* SrTiP₂O₈ in C2/c, #15, chlorine at the oxygen position (site 4 of 4), 6.25% Cl-doped: B3LYP (remark: doubtful) calculated widest band gap in the vicinity of the Fermi level 2.002 eV, calculated E_LUMO − E_HOMO 2.002 eV [measured: undoped SrTiP2O8 (phase not stated): optical gap 3.6 eV (UV absorption edge, UV-Vis absorption)]
* orthorhombic calcium metagermanate perovskite, yttrium at the calcium position, sublattice concentration 1/8: DFT (r2SCAN) calculated widest band gap in the vicinity of the Fermi level 2.755 eV, calculated E_LUMO − E_HOMO 0.000 eV
* MgAl2O4 spinel in Fd-3m, Hg substituting for Al, 1 in 16: WC calculated widest band gap in the vicinity of the Fermi level 3.350 eV, calculated E_LUMO − E_HOMO 0.000 eV
* In₂GaAl₂N₅ in I4̄m2, #119, neutral antisite aluminum on the gallium sublattice, calculated in a cell of 50 atoms: DD-r²SCANH calculated widest band gap in the vicinity of the Fermi level 2.499 eV, calculated E_LUMO − E_HOMO 2.499 eV